First-principles data

According to DFT-r2SCAN, Ga3P2As (Cm) has a theoretical largest energy gap near the Fermi level of 1.734 eV and a theoretical HOMO-LUMO gap of 1.734 eV.